DFT results

WC predicts that MgCd3Zn2Te3Se3 [Cm] (remark: doubtful: it includes the strain energy of another functional's geometry) has an energy relative to the composition-weighted average of MgCd3Zn2Se6 and MgCd3Zn2Te6 in their Cm forms of 13.70 meV per atom.

HSE03 gives a (110)-oriented surface of Ir4Ni5 [I4/mmm] (5.5 Å film) a calculated band-gap energy of 0.00 eV.

r²SCAN predicts that a (110)-oriented surface of RhNi4Al5 [P4/mmm] (8.2 Å film) has a work function Φ of 4.83 eV.

HSE12 predicts that a (11-20)-oriented surface of Y3AuZn2 [P-3m1] (12.5 Å film) has an electronic DOS in a window of about ±0.2 eV centered on the Fermi energy of 0.540 states/eV per atom.

PBEsol+DMFT predicts that FeNb2Te6 [C2/m] has a maximum PM-phase persistent d-shell moment of 2.346 Bohr magnetons and a largest instantaneous d-shell magnetic moment of 2.549 Bohr magnetons.

HISS predicts that a (11-20)-oriented surface of SrHfP2 [R3m] (7.6 Å film) has an ionization energy of 3.98 eV.

GGA-PBEsol predicts that Te substituting for P (next to 2 Al and 2 B) in GaAl3B2P6 [C2] (1 in 18) (remark: doubtful) has a substitutional energy of 1.44 eV.

r²SCAN gives the Pb_Ga defect in LaGa2 [Fd-3m] (6.25% Pb) an electronic DOS in a window of about ±0.4 eV centered on the Fermi energy of 0.520 states/eV per atom.

TASK predicts that Al5P2AsSb2 [Imm2] has an electron effective mass of 0.33 m₀.

HSE gives a (11-20)-oriented surface of BaAgP [P6_3/mmc] (4.4 Å film) a conduction band minimum below the vacuum level of 2.12 eV.

HSE predicts that a (100)-oriented surface of GaAlNAs [Pmn2_1] (5.2 Å film) has an ionization energy of 5.54 eV.

HSE predicts that PdCoSb4 [P2_1/c] has an electronic DOS in a window of about ±0.4 eV centered on the Fermi energy of 0.303 states/eV per atom.

r²SCAN gives the Pd_Ni defect in Ni2SiO4 spinel (1 in 8) (remark: doubtful) a total spin moment per cell of 16 Bohr magnetons.

HSE gives the neutral v_O defect (1-fold site) in KFeMo2O8 [P-3m1] (36-atom cell, from the pure elements) (remark: doubtful: it includes the strain energy of another functional's geometry) a formation energy of 4.53 eV.

vdW-DF2 predicts that the neutral v_Ni defect in Pt2NiCu5 [Pbam] (32-atom cell, from the pure elements) (remark: doubtful: it includes the strain energy of another functional's geometry) has a formation energy of 0.03 eV.

EAM (force field) gives a (10-11)-oriented surface of Ti3Al [P6_3/mmc] (13.5 Å film) a specific surface energy of 1.55 J/m^2.

r2SCAN+rVV10 gives the Hf_Ca defect in infinite-layer CaCuO2 (1 in 8) an electronic DOS in a window of about ±0.4 eV centered on the Fermi energy of 0.158 states/eV per atom.

BLYP gives YPTe [P2_1/m] an electronic DOS in a window of about ±0.4 eV centered on the Fermi energy of 0.275 states/eV per atom.

r²SCAN gives the Fe_W defect (next to 4 V and 4 W) in NbVW2 [F-43m] (6.25% Fe) a lattice parameter a of 6.286 Å, an average distance from the dopant site to its 8 nearest neighbors of 2.688 Å and a per-atom volume change ΔV/V0 of -1.054 %.

GGA-PBEsol predicts that Pd9SnPb2 [P-3m1] has a ΔEf of -0.39 eV per atom.

HSE predicts that a (010)-oriented surface of Pb5CdS6 [C2/m] (12.3 Å film) has a calculated band-gap energy of 1.95 eV.

r2SCAN+rVV10 gives the N_S defect (site 2 of 3) in Sn4Ge4S3Se5 [Pm] (1 in 6) a calculated width of the largest electronic gap close to EF of 0.883 eV and a calculated energy of the lowest unoccupied state relative to the highest occupied state of 0.000 eV.

r2SCAN+D3(BJ) gives a nanosheet of NbMoS4 [Cm] (1 layer) a work function Φ of 6.16 eV.

PBEsol+D3(BJ) predicts that a (100)-oriented surface of InGa2AsSb2 [Imm2] (8.6 Å film) (remark: doubtful: it includes the strain energy of another functional's geometry) has a specific surface energy of 0.78 J/m^2.

M05-2X gives the Sn_Ge defect (site 1 of 2) in ScGeSbTe4 [Cm] (12.5% Sn) (remark: doubtful: the cells may differ in a second way, such as a distortion that only some of them made, so their differences needn't come from the stated change) a calculated width of the largest electronic gap close to EF of 2.755 eV and a calculated energy of the lowest unoccupied state relative to the highest occupied state of 2.755 eV.

HSE gives a (11-20)-oriented surface of K6O2Se [P-31m] (13.8 Å film) a calculated lowest direct bandgap of 1.769 eV.

r²SCAN gives Zr substituting for Y in Ba2YOsO6 [Fm-3m] (1 in 4) (remark: not the ground state) a substitutional energy of 0.03 eV.

HSE gives Al6C3N2 [R-3m] a calculated width of the largest electronic gap close to EF of 0.448 eV and a calculated energy of the lowest unoccupied state relative to the highest occupied state of 0.448 eV.

r²SCAN gives Ni substituting for Al in YScPt4Al2 [P-6m2] (1 in 8) (remark: doubtful) a substitutional energy of 1.97 eV.

GGA-PBEsol predicts that the (11-20) surface of AuCu2Sn3 [R-3] (7.3 Å film) has a work function Φ of 4.29 eV.

HSE predicts that a (110)-oriented surface of Pd7SnP2 [Fmmm] (4.0 Å film) (remark: doubtful) has an electronic DOS in a window of about ±0.2 eV centered on the Fermi energy of 0.371 states/eV per atom.

r²SCAN predicts that a sheet of Mn2NiO8 has an ionization energy of 8.21 eV.